Calculated properties

LaCu2Si2 in I4/mmm, +4.5% uniaxial strain along [110], other dimensions held by r²SCAN => electronic DOS in a window of about ±0.2 eV centered on the Fermi energy 0.286 states/eV per atom, uniaxial stress (tension positive) 7.093 GPa
Mn2SeTe in P-6m2, -2.4% uniaxial strain along [0001] by AM05 (remark: doubtful) => electronic DOS in a window of about ±0.2 eV centered on the Fermi energy 0.282 states/eV per atom
Cu2CdZnO4 in P4/mmm, no. 123 by DFT-LDA => electronic DOS in a window of about ±0.2 eV centered on the Fermi energy 0.511 states/eV per atom
In2NP in P-3m1, no. 164 by GGA-PBEsol => electronic DOS in a window of about ±0.2 eV centered on the Fermi energy 0.382 states/eV per atom
LaZr3Si4 in Pm, no. 6 by TPSS => electronic DOS in a window of about ±0.2 eV centered on the Fermi energy 0.436 states/eV per atom
Mn3Ge in P63/mmc, no. 194 by r²SCAN (remark: doubtful) => electronic DOS in a window of about ±0.2 eV centered on the Fermi energy 0.943 states/eV per atom, spin polarisation of the electronic states near the Fermi level -1.38 %
TaNb2CN2 in Immm, -1.5% biaxial strain in the (001) plane by GGA-PBEsol => electronic DOS in a window of about ±0.2 eV centered on the Fermi energy 0.416 states/eV per atom, E_strain 9.557 meV per atom, average in-plane stress (tensile positive) -9.533 GPa
WTiS2Se2 in P3m1 by GGA-PBE => electronic DOS in a window of about ±0.2 eV centered on the Fermi energy 0.311 states/eV per atom